| Compound | Symmetry | Case | Functional | Remark | Result |
|---|---|---|---|---|---|
| rhombohedral Li2ReS3 | R-3c, rhombohedral | - | N12 | - | density of states within about 0.4 eV of the Fermi level 0.482 states/eV per atom |
| orthorhombic PdAgCuO4 | Imma, orthorhombic | - | DFT (PBEsol) | - | density of states within about 0.4 eV of the Fermi level 0.481 states/eV per atom |
| orthorhombic Nb5Ir7 | Pmm2, orthorhombic | at 4 GPa | r2SCAN meta-GGA | doubtful: the average over energy may be far from the value at the Fermi level itself, and can even change the other way | density of states within about 0.4 eV of the Fermi level 0.768 states/eV per atom |
| Ba3Au2Zn2P4 | P-3m1 | - | HSE03 | - | density of states within about 0.4 eV of the Fermi level 0.114 states/eV per atom |
| orthorhombic WAlS4 | Pmmm, orthorhombic | - | vdW-DF2 | - | density of states within about 0.4 eV of the Fermi level 0.438 states/eV per atom |
| La4FeCuCo2Ge8 | Cm | at 7.5 GPa | r2SCAN meta-GGA | - | density of states within about 0.4 eV of the Fermi level 0.483 states/eV per atom |
| Zr2FeIr | P4/mmm | spins parallel | DFT (PBEsol) | - | density of states within about 0.4 eV of the Fermi level 0.726 states/eV per atom; spin polarisation near the Fermi level 22.83 %; largest spin moment on one atom 1.127 μB |
| triclinic W2Mo4AlGa | P1, triclinic | - | r2SCAN+SOC | - | density of states within about 0.4 eV of the Fermi level 0.418 states/eV per atom |
| rhombohedral Mn2Ti3GaS8 | R-3m, rhombohedral | on the lattice of Mn2Cr3GaS8 | r2SCAN meta-GGA | - | density of states within about 0.4 eV of the Fermi level 0.504 states/eV per atom; spin polarisation near the Fermi level 56.73 %; largest spin moment on one atom 4.214 μB |
| monoclinic Pt2NiAgCo8 | P2/m, monoclinic | - | HSE06 hybrid DFT | - | density of states within about 0.4 eV of the Fermi level 0.270 states/eV per atom; spin polarisation near the Fermi level -41.10 %; largest spin moment on one atom 2.294 μB |
| monoclinic PdPtB | Cm, monoclinic | - | DFT (PBEsol) | - | density of states within about 0.4 eV of the Fermi level 0.270 states/eV per atom; shear modulus (Hill average) 47.49 GPa; Young's modulus (Hill average) 133.0 GPa; highest zone-centre vibration of the computed cell 665.3 cm⁻¹; energy relative to the Pmn21 order 1.093 meV/atom; Poisson's ratio (Hill average) 0.400 |
| HfTa2Pt2S10 | C2/m | - | r2SCAN+D3(BJ) | - | density of states within about 0.4 eV of the Fermi level 0.289 states/eV per atom |